DFT results

Calculations on the reactant complex of the gas-phase reaction MoH2Cp2 + Si(OH)(CH3)(OSiH3)2 → MoH(OSi(CH3)(OSiH3)2)Cp2 + H2 (singlet; second reactant: a molecular model of a silanol beside a methyl; surface modeled: a low-k organosilicate) with ωB97X-D3(BJ) yield a H–H distance (bond formed in the reaction) of 1.84 Å and a H–H Mayer bond order (bond formed in the reaction) of 0.05. Calculations on the transition state for the gas-phase protolysis reaction SiH<sub>2</sub>ClN(CH<sub>3</sub>)<sub>2</sub> + HCl → SiHCl<sub>2</sub>N(CH<sub>3</sub>)<sub>2</sub> + H<sub>2</sub> (singlet path) with ωB97X-D3(BJ) yield a forming H-H bond distance of 0.89 Å and a Mayer bond order of the forming H-H bond of 0.50. With ωB97X-D3(BJ), we obtain for the transition state of the gas-phase protolysis MoH2Cp2 + HBr → MoHCp2Br + H2 (singlet path) a forming H-H bond distance of 0.78 Å and a Mayer bond order of the forming H-H bond of 0.79. With ωB97X-D3(BJ), we obtain for the gas-phase proton-transfer reaction SiH<sub>2</sub>I<sub>2</sub> + CH<sub>3</sub>SH → SiHI<sub>2</sub>SCH<sub>3</sub> + H<sub>2</sub> a length of the new H-H bond in the second product of 0.76 Å and a bond order (Mayer) of the H-H bond created in the second product of 1.00.